[LAK] rhombohedral InAl₃P₄ (R3m, #160), neutral indium-on-phosphorus antisite (InP) (site 1 of 4), 32-atom simulation cell, with respect to the elemental phases (remark: doubtful: it includes the strain energy of another functional's geometry): E_f = 3.59 eV
[SevenNet-l3i5 (machine-learned potential)] tetragonal Sc₄CS₃ (I4/mmm, #139), (100) facet, 7.6 Å thin film: specific surface energy = 0.56 J/m²